Calculated properties

According to HSE06, Sr on the Ti site (Sr_Ti) in rhombohedral Pb₂ZrTiO₆ in No. 160 (remark: this charge state isn't settled) has a nearest-neighbor Sr-O distance (charge state +2) of 2.26 Å, a magnitude of the Sr displacement from its lattice site for defect charge +2 of 0.07 Å, a nearest-neighbor Sr-O distance (charge state -2) of 2.26 Å and a magnitude of the Sr displacement from its lattice site for defect charge -2 of 0.07 Å. At the TASK level, C_O near the a-SiO₂/a-InGaZnO₄ interface (d_int = 2.2 Å (in a-InGaZnO₄, from interface #2)) (remark: one site in one model; shallow levels aren't counted; includes a wider rearrangement of the stack) shows an equilibrium trap charge state with E_F at E_v of a-InGaZnO₄ of 6 e and an equilibrium defect charge in the n-type limit, E_F = E_C of amorphous InGaZnO₄ of 2 e. At the PBEsol + non-self-consistent spin-orbit coupling on rescaled r²SCAN geometries level, a freestanding 2.95-nm-thick (001)-oriented thin film of tetragonal NbAs in No. 109 (thickness: 20 atomic layers, termination: asymmetric (Nb on top), top-side adsorbate: ordered F at 8.3 atoms/nm², temperature: 300 K, transport axis: in-plane <100> with the lower conductance) (remark: not checked against measurements) shows a ballistic electrical conductance per unit width with a rigid -0.2 eV shift of the Fermi level of 10.1 G₀/nm, a ballistic electrical conductance per unit width with a rigid -0.1 eV shift of the Fermi level of 7.79 G₀/nm, a ballistic electrical conductance per unit width with a rigid +0.1 eV shift of the Fermi level of 4.52 G₀/nm and a ballistic electrical conductance per unit width with a rigid +0.2 eV shift of the Fermi level of 5.18 G₀/nm. At the HSE06 level, B on Ge's site next to a vacancy of Ge in diamond-cubic Ge in Fd-3m (net spin 0 μB at charge -1 and 1 μB at charge -2) (remark: the spin is unsure; the pair isn't bound at some charges; depends on the cell's size) shows a (2-/-) thermodynamic transition level above the valence band edge of 0.42 eV and a (2-/-) thermodynamic transition level below the conduction band edge of 0.37 eV. According to LDA, Sc-doped wurtzite Zn₀.₆₇Mg₀.₃₃O with Sc on 12.5% of cation sites and charge-compensating vacancies on 6.25% of cation sites (unstressed, disorder represented by a single Zn₂₃Mg₁₆Sc₆O₄₈ quasirandom cell) (remark: not checked against measurements) has an open-circuit longitudinal sound velocity along the c axis of 5.54 km s⁻¹. At the r²SCAN-D4//ωB97X-D3(BJ) level, the gas-phase ion-pair formation e⁻ + BCl(NMe2)2 → BCl(NMe2)⁻ + NMe2⁺ (rearranged) + e⁻ (remark: not checked against measurements) shows a thermodynamic energy threshold E_thr at 0 K of 10.00 eV. According to optB88-vdW//rev-vdW-DF2, the reaction AlH2(N(CH3)3)* → AlH(N(CH3)3)* + H* on Al/Cu-terminated θ-CuAl2(101) (remark: the same calculation in rev-vdW-DF2 missed its lab check) has an E_TS − E_IS, with the adsorbed reactant as initial state of 0.21 eV. At the RPBE ΔSCF on r²SCAN+rVV10 geometries level, a C atom (bonded to 2 H and 2 C; C-C 1.51 to 1.52 Å) of intact adsorbed BuNH2 on bare W(110) (coverage 0.88 per nm²) (remark: its lab check passed, but had no case like this) shows a C 1s core-level binding energy (CLBE, Fermi-level reference, aligned to one measured peak) of 284.90 eV. At the transition-state theory on RPBE//r²SCAN+rVV10 level, the reaction PH3(g) + Cl* → PH2* + HCl(g) (exchange with a surface group; the two bonds swap partners) at a surface Sn atom next to Ge on Ge(001)-(2×1):Cl (2.56 nm² surface cell) (remark: not checked against measurements) shows a log10 of the gas-surface reaction rate in s⁻¹ per free site at a reactant gas pressure of 1 Torr and 300 °C of -9.8, a log10 of the gas-surface reaction rate in s⁻¹ per free site at a reactant gas pressure of 1 Torr and 400 °C of -8.0 and a log10 of the gas-surface reaction rate in s⁻¹ per free site at a reactant gas pressure of 1 Torr and 500 °C of -6.6. At the r²SCAN ΔSCF level, a vacancy of B next to interstitial H in h-BN in P63/mmc (at the measured lattice, charge -2, atom: N with 2 B at 1.38 Å, 1.5 Å from the defect) (remark: such values missed their lab check) shows a binding-energy shift of the N 1s photoemission peak from its position in the defect-free material of -4.46 eV, a N 1s initial-state CLS vs. defect-free bulk of -4.20 eV and a final-state contribution to the N 1s core-level shift relative to the perfect crystal of -0.26 eV. At the PBE0-D3(BJ)//ωB97X-D3(BJ) level, the ligand redistribution Mo(CH₃)₃Cl₂(g) + Al(CH₃)₃(g) → Mo(CH₃)₄Cl(g) + Al(CH₃)₂Cl(g) (remark: not checked against measurements; a lower saddle may exist) shows a Δ‡H at 298 K (doublet PES, referenced to separated reactants) of -12.8 kJ/mol. At the BEEF-vdW on rev-vdW-DF2 geometries level, an ordered monolayer of the thiol C7H8S (R-SH → RS* + ½ H2, R = benzyl) on clean aluminum (111) surface (molecular coverage 4.84 nm⁻², 2 per periodic cell) (remark: not checked against measurements) shows a Φ_bare of 4.29 eV. At the r²SCAN molecular dynamics level, one impact of a neutral 25 eV Cl atom on bare amorphous InGaZnO4 (incident along the normal, on a line that passes 0.86 Å from O 2.0 Å below the top and 1.02 Å from Zn 2.0 Å below the top, slab at 0 K, depths below the host's highest atom, negative above it) (remark: one trajectory, not a mean; a learned potential made the glass) shows a distance from the impinging particle to its closest neighbor after 32.7 fs of simulation time of 1.46 Å, a distance from the impinging particle to its closest neighbor after 49.4 fs of simulation time of 1.85 Å, a distance from the impinging particle to its closest neighbor after 101.9 fs of simulation time of 1.80 Å, a distance from the impinging particle to its closest neighbor after 143.1 fs of simulation time of 1.89 Å, a distance from the impinging particle to its closest neighbor after 185.1 fs of simulation time of 1.67 Å and a distance from the impinging particle to its closest neighbor after 269.7 fs of simulation time of 1.75 Å. According to r²SCAN, cubic Mo₃Al in No. 223 (Cr₃Si structure, under uniaxial tensile stress along [100]) (remark: past the first instability in r2SCAN) has a relative change in volume ΔV/V_0 under 35% tensile strain of 22.1 %. At the ωB97M-V/C-PCM//B3LYP-D4 level, hydrolysis of the Si–N bond in the silicon nitride cluster model Si(NH₂)₃-NH₂ by water in aqueous solution (no further explicit waters, etchant at 1 mol/L, associative path) (remark: this method missed its lab check) shows a complexation free energy at 25 °C (reactant complex minus separated reactants) of 7.7 kJ/mol, a G_rel of the Si–O bond-forming, H-transfer transition state TS1 (25 °C, zero at separated reactants) of 108.3 kJ/mol, a ΔG(INT) vs. separated reactants (adduct, 25 °C) of 2.4 kJ/mol, a ΔG_TS2 relative to the free reactants (Si-N breaking, T = 25 °C) of 0.2 kJ/mol and a Gibbs free energy of the product complex relative to the separated reactants at 25 °C of -41.9 kJ/mol. At the rev-vdW-DF2 level, the reaction MoO(acac)2(OH)* → MoO(acac)2* + OH* on Mo(111) (acac: acetylacetonate) (remark: this method missed its lab check; close to its periodic image, so may depend on the cell's size) shows an E_TS − E_IS, with the adsorbed reactant as initial state of 0.38 eV.